Sr2Pb2O3S (Fmm2, #42), +1.6% biaxial strain in the (001) plane / rev-vdW-DF2 / calculated E_g (direct): 0.585 eV